{"compound": "Si2Cl6 adsorbate on the CoSi(100) slab with mixed Co–Si termination and a pre-existing adlayer of 3.4 CO units per nm²", "system": "1.17 nm² surface supercell", "method": "rev-vdW-DF2", "shortest bond from adsorbate Cl to surface Co [Å]": 2.35, "shortest bond from adsorbate Si to surface Co [Å]": 2.30, "shortest bond from adsorbate Si to surface Si [Å]": 2.83, "longest Cl-Si bond length within the adsorbate [Å]": 2.42, "Si-Si bond length within the adsorbate [Å]": 2.38}